First-principles data

Q: What does optB88-vdW give for a sheet of InGaSeTe (space group Cm) (2 layers)?
A: The ionization potential is 5.34 eV.

Task: estimate the WC result for a 2D slab of P (phosphorus).
Answer: ionization potential 6.01 eV

Q: What does HSE give for the (0 0 1) surface plane of ZrTiO4 (zirconium titanate) (space group P2/c, no. 13) (5.1 Å thick film) (remark: doubtful: the cells may differ in a second way, such as a distortion that only some of them made, so their differences needn't come from the stated change)?
A: The ionization potential is 6.94 eV.

Task: estimate the rev-vdW-DF2 result for a 2D slab of CdPTe3 (space group R-3, no. 148) (2 layers thick).
Answer: ionization potential 5.28 eV